Task: estimate the LDA result for In4AsPSb2 (space group No. 82) (+1% uniaxial strain along [001]).
Answer: ΔE vs. the undeformed cell 0.384 meV/atom and stress along the uniaxial loading direction (positive for tension) 0.440 GPa

Q: What does HSE06 give for Hf4WCr (space group No. 123)?
A: The volume per atom is 20.4 Å^3/atom.

Task: estimate the r²SCAN result for ScAuO2 (space group No. 166) (+1% biaxial strain in the (0001) plane).
Answer: relative change in the (0001) interplanar spacing -0.580 %

Task: estimate the Stillinger-Weber (force field) result for Cd2Zn3S2Te3 (space group No. 160) (at 0.5 GPa).
Answer: volume per atom 26.5 Å^3/atom

Q: What does DSH give for Ag2TiCl6 (space group No. 148) (on the lattice of Ag2ZrCl6)?
A: The calculated bandgap is 4.10 eV.

Task: estimate the GGA-PBEsol result for orthorhombic antimony trioxide (space group No. 56).
Answer: ω_max(Γ) of the simulation cell 656.5 cm^-1

Q: What does HSE06 give for Cu2Ag (space group No. 164) (remark: doubtful)?
A: The mean density of states in a window of roughly ±0.2 eV centred on E_F is 0.268 states/eV per atom.

Task: estimate the HSE06 result for FePd (space group Fddd).
Answer: calculated bandgap 0.00 eV

Q: What does HLE17 give for Al3PSb2 (space group No. 44) (+4.5% biaxial strain in the (001) plane)?
A: The calculated bandgap is 1.35 eV.

Q: What does HSE12s give for SrZn2O3 (space group No. 65)?
A: The volume per atom is 13.8 Å^3/atom.

Q: What does PET-OMAD-S (machine-learned potential) give for PdPt3Zn4 (space group No. 123)?
A: The elastic constant C44 is 81.87 GPa, the isotropic Poisson ratio (VRH) is 0.335, the polycrystalline longitudinal sound velocity is 4.311 km s⁻¹, the isotropic aggregate V_S is 2.149 km s⁻¹ and the θ_D^el is 298.8 K.

Q: What does PET-MAD-S 1.6 (machine-learned potential) give for ordered LaZn0.5Cd0.5 (space group No. 25)?
A: The lowest zone-center optical phonon frequency (negative if imaginary) is 32.53 cm^-1.